When a neutral vacancy on the Al sublattice in boehmite (HAlO2) in No. 36 (32-atom supercell) is calculated with rev-vdW-DF2, the net spin moment of the cell is 3 μB and the largest spin moment on one atom is 0.375 μB. We ran GGA-PBEsol on a neutral Se antisite on the W site in WMoSSe3 in No. 156 (biaxial ε∥ = -2% on (0001), 24 atoms/cell) and found that its net spin moment of the cell is 0.000 μB and its largest spin moment on one atom is 0.000 μB. When neutral interstitial Li in cubic yttrium(III) oxide (40-atom supercell) is calculated with GGA-PBEsol, the net spin moment of the cell is 0.925 μB and the largest spin moment on one atom is 0.061 μB. We ran GGA-PBEsol on a N dopant on an O site (site 2 of 2) in zinc tin trioxide in No. 155 (substitution level 1/24) and found that its net spin moment of the cell is 1 μB and its largest spin moment on one atom is 0.699 μB. When a neutral vacancy on the Hf sublattice in ordered Hf0.5Zr0.5O2 in No. 11 (24-atom supercell) is calculated with GGA-PBEsol, the net spin moment of the cell is 4 μB. We ran HSE on a neutral Te antisite on the Cd site in ordered Cd0.5Hg0.5Te in No. 160 (28-atom supercell) and found that its net spin moment of the cell is 0.003 μB and its largest spin moment on one atom is 0.002 μB. When an As dopant on a Te site (site 5 of 6) in ordered Mg0.5Zn0.5Te in No. 156 (doped with 5.56% arsenic) is calculated with HSE (remark: doubtful), the net spin moment of the cell is 0.000 μB and the largest spin moment on one atom is 0.000 μB. When N substituting for S (site 2 of 4) in SnPtS4 in P3m1 (25% N) is calculated with TASK (remark: doubtful: the moment doesn't fit the electron count, so bands are partly filled on this k-mesh), the net spin moment of the cell is 0.500 μB and the largest spin moment on one atom is 0.167 μB.